[DFT (LDA)] Ga₄Al₃N₃P₄ (#8), neutral Al vacancy defect (next to 1 N), 42-atom cell, from the pure elements (remark: doubtful: it includes the strain energy of another functional's geometry): defect formation energy = 3.59 eV